Computed values

A neutral O vacancy (6-fold site) in orthorhombic Ca2MnO4 [Cmce, #64] (28-atom supercell, referenced to the pure elements) was studied in r2SCAN (remark: not the ground state), where its formation energy E_f equals 4.2 eV.

hexagonal MoNi2 [P6/mmm, #191] was studied in PBEsol, where its lowest zone-center optical phonon frequency (negative if imaginary) equals 105.1 cm⁻¹.